Simulation summary

Q: What does DFT-r2SCAN give for intermetallic AgCu₄Sn (space group #216)?
A: The unit-cell edge length a is 6.977 Å.

Q: What does DFT-PBEsol give for an intermetallic Y₅Sc₄Rh₄(1 0 1) slab (space group #87) (film 3.9 angstroms in thickness)?
A: The work function Φ is 2.97 eV.

Q: What does DFT-PBEsol give for a neutral In vacancy (site 3 of 8) in In8P4As3Sb (space group Cm) (32-atom cell, from the pure elements) (remark: doubtful)?
A: The formation energy E_f is 3.66 eV.

Q: What does DFT-HSE06 give for arsenic on the silicon site (site 9 of 10) in GeSi₁₀Sn (space group #156) (1 in every 40 substituted)?
A: The energy of substitution is 0.58 eV.

Q: What does r2SCAN+SOC give for mercury on the gallium site (5-fold site) in intermetallic Ca₂CuGa₃Al₄ (space group #21) (1 in every 9 substituted) (remark: doubtful: it includes the strain energy of another functional's geometry)?
A: The energy of substitution is -0.07 eV.

Q: What does DFT-HSE06 give for a ClMnO₃Sr₂(1 0 0) slab (space group #129) (film 9.6 angstroms in thickness) (remark: doubtful: it includes the strain energy of another functional's geometry)?
A: The surface energy γ is 0.75 J/m2.

Q: What does DFT (LDA) give for Cu substituting for Au (site 1 of 3) in Ca2MgAu4Ga3 (space group P-4m2) (1 in 16)?
A: The D(E) averaged from about 0.4 eV below to about 0.4 eV above EF is 0.461 states/eV per atom.

Task: estimate the DFT-r2SCAN result for a neutral tantalum vacancy in intermetallic TaNb₂Rh₃ (space group #123) (24-site supercell, all Δμ = 0 relative to the elemental phases).
Answer: formation energy E_f 1.96 eV